Simulation summary

formula; space group; case; functional; largest paramagnetic-state d-shell local moment at long times [Bohr magnetons]; largest instantaneous d-shell magnetic moment [Bohr magnetons]; quasiparticle mass enhancement factor m*/mb
FeSi2; P4/mmm; (001) surface, 10.2 Å film; PBEsol+DMFT; 0.150; 1.595; 1.139